Simulation summary

Calculations on Ag2BeSnSe4 in I-4 with r2SCAN+rVV10 and r2SCAN yield a maximum longitudinal piezoelectric stress coefficient of 0.32 C/m2, an absolute hydrostatic piezoelectric constant dh of 0.0 pC/N, a largest longitudinal piezoelectric voltage constant of 90.1 mV m/N, a highest thickness coupling coefficient k_t² of 1.1 % and a maximum effective transverse piezoelectric coefficient e31,f of 0.43 C/m2.
With DFT-r2SCAN, we obtain for 10H-ZnS in P6_3mc a maximum longitudinal piezoelectric stress coefficient of 0.16 C/m2, a largest longitudinal piezoelectric charge coefficient of 1.6 pC/N, a largest shear piezoelectric strain coefficient of 2.6 pC/N, an absolute hydrostatic piezoelectric constant dh of 0.1 pC/N, a largest longitudinal piezoelectric voltage constant of 20.8 mV m/N and a highest thickness coupling coefficient k_t² of 0.2 %.
With r2SCAN+rVV10 and r2SCAN, we obtain for Ca2ZnBi2 in Cmc2_1 a maximum longitudinal piezoelectric stress coefficient of 1.57 C/m2, a largest longitudinal piezoelectric charge coefficient of 74.3 pC/N, a largest shear piezoelectric strain coefficient of 79.7 pC/N, an absolute hydrostatic piezoelectric constant dh of 31.8 pC/N, a largest longitudinal piezoelectric voltage constant of 190 mV m/N and a highest thickness coupling coefficient k_t² of 22.2 %.
With r2SCAN+U and HSE06, we obtain for BaFe2O(BO3)2 in R32 a maximum longitudinal piezoelectric stress coefficient of 0.29 C/m2, a largest longitudinal piezoelectric charge coefficient of 4.6 pC/N, a largest shear piezoelectric strain coefficient of 20.6 pC/N, an absolute hydrostatic piezoelectric constant dh of 0.0 pC/N, a largest longitudinal piezoelectric voltage constant of 70.0 mV m/N and a maximum thickness-shear electromechanical coupling coefficient k² of 4.1 %.